Li12As2BiP in Imm2 by vdW-DF -> formation energy referenced to the P-6m2 phases of Li6AsBi and Li6AsP 5.325 meV per atom